Task: estimate the r2SCAN meta-GGA result for the point defect Si(Al) in tetragonal AlAsIn4P4 [No. 119] (site fraction 1/5) (remark: doubtful).
Answer: substitution energy 2.17 eV

Task: estimate the DFT (PBEsol) result for the point defect Br(Te) in cubic AuIr2Te4 [No. 227] (site fraction 1/32).
Answer: substitution energy 0.55 eV

Q: What does DFT (PBEsol) give for the point defect Sb(Ni) in rhombohedral nickel titanium oxide [No. 161] (site fraction 1/8) (remark: not the ground state; doubtful: two programs disagree under PBEsol)?
A: The substitution energy is 0.93 eV.

Task: estimate the rev-vdW-DF2 result for the point defect Sc(Ta) in tetragonal Nb2RuTa2 [No. 139] (site fraction 1/10) (remark: doubtful: it includes the strain energy of another functional's geometry).
Answer: substitution energy -0.01 eV

Q: What does PET-OMat-S+D3(BJ) (machine-learned potential) give for the point defect I(Se) (next to 4 Zn) in trigonal HgSeTe2Zn2 [No. 156] (site fraction 1/6)?
A: The substitution energy is 0.31 eV.

Q: What does r2SCAN meta-GGA give for the point defect Sc(Y) in tetragonal CaPd5Si2Y [No. 123] (site fraction 1/4)?
A: The substitution energy is 0.71 eV.

Q: What does MACE-MPA-0 (machine-learned potential) give for the point defect Ni(Pt) (site 3 of 4) in tetragonal AuPd2Pt9 [No. 123] (site fraction 1/36)?
A: The substitution energy is -0.03 eV.

Q: What does PET-OMat-S (machine-learned potential) give for the point defect Pb(Nb) in tetragonal NbRh [No. 123] (site fraction 1/16)?
A: The substitution energy is 1.00 eV.

Task: estimate the mBEEF result for the point defect Sn(Mg) in wolframite-type magnesium molybdate (site fraction 1/4) (remark: doubtful: it includes the strain energy of another functional's geometry).
Answer: substitution energy 4.57 eV

Task: estimate the r2SCAN meta-GGA result for W substituting for Nb in Ta2NbN3 [P-6] (1 in 6).
Answer: substitution energy 2.74 eV

Task: estimate the SevenNet-0 (machine-learned potential) result for the point defect As(S) in orthorhombic CdCu2GeS2Te2 [No. 42] (site fraction 1/8).
Answer: substitution energy 0.74 eV

Task: estimate the MACE-MPA-0 (machine-learned potential) result for the point defect Hf(Ta) in rhombohedral Al2Mo4TaW [No. 166] (site fraction 1/4).
Answer: substitution energy 0.35 eV

Q: What does HSE06 hybrid DFT give for the point defect Ta(Nb) (site 2 of 2) in β-bismuth niobate (site fraction 1/4) (remark: doubtful: it includes the strain energy of another functional's geometry)?
A: The substitution energy is -0.66 eV.

Task: estimate the SOGGA result for the point defect Cu(Zn) in ilmenite-type zinc metagermanate [No. 148] (site fraction 1/8) (remark: doubtful: it includes the strain energy of another functional's geometry).
Answer: substitution energy 2.45 eV

Task: estimate the PET-OMat-S (machine-learned potential) result for Cu substituting for Sn in PbSn2HgTe4 [Pmmm] (1 in 8).
Answer: substitution energy 1.14 eV

Q: What does PET-OMat-S (machine-learned potential) give for Ti substituting for Nb in Nb3Cr3C [Fd-3m] (1 in 12)?
A: The substitution energy is -0.34 eV.

Q: What does r2SCAN meta-GGA give for Pt substituting for In in α′-Ag3In [Pm-3m] (1 in 8) (remark: doubtful)?
A: The substitution energy is -0.08 eV.

Task: estimate the PET-OMat-S (machine-learned potential) result for the point defect Sb(Co) in L12 Co3Ti (site fraction 1/24).
Answer: substitution energy 0.13 eV

Q: What does DFT (PBEsol) give for the point defect Ir(Ti) in trigonal titanium disilicide [No. 153] (site fraction 1/9)?
A: The substitution energy is 0.35 eV.

Q: What does DFT-LDA give for the point defect Ag(Tl) in rhombohedral Li5Tl2 [No. 166] (site fraction 1/8) (remark: doubtful: it includes the strain energy of another functional's geometry)?
A: The substitution energy is 0.57 eV.

Q: What does DFT (PBEsol) give for the point defect Cd(Sn) (site 1 of 2) in orthorhombic AgCu4Ni8Sn3 [No. 47] (site fraction 1/6)?
A: The substitution energy is 0.93 eV.

Q: What does DFT (PBEsol) give for Ti substituting for Nb in TaNbW2 [F-43m] (1 in 8)?
A: The substitution energy is 0.11 eV.

Task: estimate the PET-OMat-S (machine-learned potential) result for the point defect Co(Rh) in orthorhombic CaGe4Rh4Y [No. 65] (site fraction 1/12).
Answer: substitution energy 0.82 eV

Q: What does DFT-LDA give for the point defect Y(Sc) in wolframite-type scandium niobate (site fraction 1/4) (remark: doubtful: it includes the strain energy of another functional's geometry)?
A: The substitution energy is -0.19 eV.